Calculated properties

Calculations on Ba3Mo2N2O5 in I4/mmm (double counting: following, kelvin: 600) with PBEsol+DMFT at 600 K, paramagnetic yield an Eg (DMFT, paramagnetic) of 0.0 eV, a m*/m_DFT from DMFT of 2.2, a γ_DMFT per f.u. of 14.0 mJ/(mol K²), a maximum single-axis long-lived local moment of the paramagnetic phase from DMFT of 0.5 μ_B and a largest equal-time local moment along one axis in DMFT of 1.66 μ_B. Calculations on BaIn2Pd in Cmcm with r2SCAN yield a heat of formation of -0.7 eV atom⁻¹.